Simulation summary

We ran r2SCAN on Nb5P4 (I4/m) and found that its interband ε2 (0.5 eV) is 64, its interband ε2 (0.75 eV) is 41, its interband ε2 (1 eV) is 32, its interband ε2 (1.25 eV) is 31, its interband ε2 (1.5 eV) is 25 and its interband ε2 (2 eV) is 17.
We ran r2SCAN on HfNi4Zn (F-43m) and found that its interband ε2 (0.5 eV) is 137, its interband ε2 (0.75 eV) is 58, its interband ε2 (1 eV) is 43, its interband ε2 (1.25 eV) is 47, its interband ε2 (1.5 eV) is 34 and its interband ε2 (2 eV) is 16.
We ran r2SCAN on Nb5Ge3C (P63/mcm) and found that its interband ε2 (0.5 eV) is 78, its interband ε2 (0.75 eV) is 55, its interband ε2 (1 eV) is 43, its interband ε2 (1.25 eV) is 35, its interband ε2 (1.5 eV) is 29 and its interband ε2 (2 eV) is 23.
When LaRhBr (R-3m) is calculated with r²SCAN+rVV10, the interband ε2 (3 eV) is 11 and the interband ε2 (5 eV) is 7.6.
When Ag2Au3Zn7 (P2/m) is calculated with r2SCAN, the interband ε2 (0.5 eV) is 53, the interband ε2 (0.75 eV) is 21, the interband ε2 (1 eV) is 20, the interband ε2 (1.25 eV) is 23, the interband ε2 (1.5 eV) is 25 and the interband ε2 (2 eV) is 24.
When Ta6NiRh (Pm-3) is calculated with r2SCAN, the interband ε2 (0.5 eV) is 102, the interband ε2 (0.75 eV) is 64, the interband ε2 (1 eV) is 64, the interband ε2 (1.25 eV) is 51, the interband ε2 (1.5 eV) is 53 and the interband ε2 (2 eV) is 37.
When RhZnAl2 (I-4m2) is calculated with r2SCAN, the interband ε2 (0.5 eV) is 23, the interband ε2 (0.75 eV) is 14, the interband ε2 (1 eV) is 8.5, the interband ε2 (1.25 eV) is 16, the interband ε2 (1.5 eV) is 17 and the interband ε2 (2 eV) is 14.
We ran r2SCAN on Mg14GaSb (P-6m2) and found that its interband ε2 (0.5 eV) is 162, its interband ε2 (0.75 eV) is 114, its interband ε2 (1 eV) is 79, its interband ε2 (1.25 eV) is 54, its interband ε2 (1.5 eV) is 42 and its interband ε2 (2 eV) is 19.
We ran r2SCAN on MgPt5Ge (P4/mmm) and found that its interband ε2 (0.5 eV) is 34, its interband ε2 (0.75 eV) is 41, its interband ε2 (1 eV) is 30, its interband ε2 (1.25 eV) is 27, its interband ε2 (1.5 eV) is 37 and its interband ε2 (2 eV) is 25.
We ran r2SCAN on ScCuAu4Zn2 (R-3m) and found that its interband ε2 (0.5 eV) is 83, its interband ε2 (0.75 eV) is 71, its interband ε2 (1 eV) is 45, its interband ε2 (1.25 eV) is 33, its interband ε2 (1.5 eV) is 24 and its interband ε2 (2 eV) is 14.
When LaNiAg2 (Cmcm) is calculated with r2SCAN, the interband ε2 (0.5 eV) is 64, the interband ε2 (0.75 eV) is 42, the interband ε2 (1 eV) is 34, the interband ε2 (1.25 eV) is 25, the interband ε2 (1.5 eV) is 18 and the interband ε2 (2 eV) is 18.
We ran r2SCAN on BaAg2GaGe (P4/nmm) and found that its interband ε2 (0.5 eV) is 82, its interband ε2 (0.75 eV) is 41, its interband ε2 (1 eV) is 28, its interband ε2 (1.25 eV) is 24, its interband ε2 (1.5 eV) is 17 and its interband ε2 (2 eV) is 11.
We ran r2SCAN on ordered Mg2.5Zn0.5Rh2 (P4/mmm) and found that its interband ε2 (3 eV) is 8.9 and its interband ε2 (5 eV) is 4.9.
When Sr6RhPt2 (P-31m) is calculated with r2SCAN, the interband ε2 (0.5 eV) is 34, the interband ε2 (0.75 eV) is 33, the interband ε2 (1 eV) is 22, the interband ε2 (1.25 eV) is 18, the interband ε2 (1.5 eV) is 14 and the interband ε2 (2 eV) is 8.4.
When PdAuTe4 (P2/m) is calculated with r²SCAN+rVV10, the interband ε2 (3 eV) is 8.0 and the interband ε2 (5 eV) is 4.6.
We ran r2SCAN on VIrAl2 (Fm-3m) and found that its interband ε2 (0.5 eV) is 18, its interband ε2 (0.75 eV) is 9.6, its interband ε2 (1 eV) is 13, its interband ε2 (1.25 eV) is 12, its interband ε2 (1.5 eV) is 8.9 and its interband ε2 (2 eV) is 6.3.
When Sc5Ru3 (P4/mmm) is calculated with r2SCAN, the interband ε2 (3 eV) is 14 and the interband ε2 (5 eV) is 11.
We ran r2SCAN on La2Rh4Ga3 (Cmce) and found that its interband ε2 (0.5 eV) is 56, its interband ε2 (0.75 eV) is 39, its interband ε2 (1 eV) is 41, its interband ε2 (1.25 eV) is 31, its interband ε2 (1.5 eV) is 26 and its interband ε2 (2 eV) is 21.
We ran r2SCAN on Y4Cu3Zn (Pmmm) and found that its interband ε2 (0.5 eV) is 62, its interband ε2 (0.75 eV) is 45, its interband ε2 (1 eV) is 33, its interband ε2 (1.25 eV) is 15, its interband ε2 (1.5 eV) is 9.2 and its interband ε2 (2 eV) is 8.4.
We ran r2SCAN on ScMgAg2 (Fm-3m) and found that its interband ε2 (0.5 eV) is 94, its interband ε2 (0.75 eV) is 41, its interband ε2 (1 eV) is 18, its interband ε2 (1.25 eV) is 11, its interband ε2 (1.5 eV) is 6.8 and its interband ε2 (2 eV) is 9.8.
When BaLaRu2Ge2 (P4mm) is calculated with r2SCAN, the interband ε2 (3 eV) is 15 and the interband ε2 (5 eV) is 7.2.
We ran r2SCAN on EuAuCd (Pnma) and found that its interband ε2 (0.5 eV) is 81, its interband ε2 (0.75 eV) is 54, its interband ε2 (1 eV) is 38, its interband ε2 (1.25 eV) is 29, its interband ε2 (1.5 eV) is 22 and its interband ε2 (2 eV) is 14.
When MgRuP (P-62m) is calculated with r2SCAN, the interband ε2 (0.5 eV) is 47, the interband ε2 (0.75 eV) is 18, the interband ε2 (1 eV) is 18, the interband ε2 (1.25 eV) is 18, the interband ε2 (1.5 eV) is 18 and the interband ε2 (2 eV) is 15.
When Ca6PdAg (I4/mmm) is calculated with r2SCAN, the interband ε2 (0.5 eV) is 62, the interband ε2 (0.75 eV) is 38, the interband ε2 (1 eV) is 21, the interband ε2 (1.25 eV) is 12, the interband ε2 (1.5 eV) is 11 and the interband ε2 (2 eV) is 4.6.